First-principles data

Formula, Space group, Theory, Remark, Formation energy from the elements [eV atom⁻¹]
MoZrSe4, "P-6m2, no. 187", r²SCAN+rVV10, doubtful: it includes the strain energy of another functional's geometry, -0.99